First-principles data

α-cristobalite SiO2(101) with 4.9 single silanols per nm², band of the O-H stretch of OH bonded to Si (the higher in wavenumber of 2 such; 2 modes per cell) at the reacting site after the step Hf-O-H* + HfCl4 → Hf-O-HfCl3* + HCl (earlier: HfCl4 binds at O-H and loses Cl as HCl, then H2O replaces the grafted group's Cl with OH, releasing HCl (three times)), 1.6 nm² cell; rev-vdW-DF2 (remark: the product may have lower forms); average interatomic distance in the bonds that stretch 0.974 Å
(0001)-oriented β-Si3N4 with 6.0 NH2 and 6.0 NH surface species per nm², band of the N-H stretch of weakly hydrogen-bonded NH bonded to two Si (2 modes per cell) at the reacting site before the step N-H* + Si(nPr)Cl3 → N-Si(nPr)Cl2* + HCl, lateral cell size 1.5 nm²; rev-vdW-DF2; average interatomic distance in the bonds that stretch 1.032 Å
H:Si(001)-2×1, band of the antisymmetric B-H stretch of BH2 bonded to Ge and Si (one mode per cell) at the reacting site after the step BH3(g) + H* → BH2* + H2(g) (at a surface Ge atom next to Si), lateral cell size 2.4 nm²; PBEsol (remark: the product may have lower forms); average interatomic distance in the bonds that stretch 1.204 Å